Q: What does r²SCAN ΔSCF on r²SCAN+rVV10 geometries give for a C atom (bonded to 3 H and In; one of 3 alike) of intact adsorbed InMe3 on α-quartz SiO2(0001) with 9.7 geminal silanols per nm² (coverage 0.70 per nm²) (remark: its lab check passed, but had no case like this)?
A: The C 1s binding energy (referenced to the vacuum level of the adsorbate-free surface, calibrated to one measured line) is 288.62 eV.